Computed values

We ran HSE06 on H_i in a-In-Sb-O (In:Sb = 5:1) (remark: a learned potential made the glass; not checked against measurements; some of its traps are shallow in r2SCAN, and may ionise in a larger cell) and found that its standard deviation over sites of the energy as a hydroxyl beside two trapped electrons less that as a hydride (charge -1) is 0.32 eV.